Calculated properties

Formula & Symmetry & Case & Functional & Remark & p-projected spin magnetization within the atom's PAW sphere [electrons] \\
\hline
monoclinic HfO2 & P21/c & N on O's site next to interstitial Li, charge +1, spin 1/2, on the O site with 3 Hf at a mean 2.08 Å, about C1 symmetry, nucleus: O with 3 Hf at 2.03 to 2.16 Å, 2.86 Å from the atom with the most spin & HSE06 & this charge is never the stable one & 0.019 \\
baddeleyite (zirconium dioxide) & - & Au replacing Zr, charge 0, spin 1/2, about C1 symmetry, nucleus: O with 2 Zr at 2.08 to 2.12 Å and 1 O at 2.38 Å, with the most spin & HSE06 & this charge is never the stable one & 0.649 \\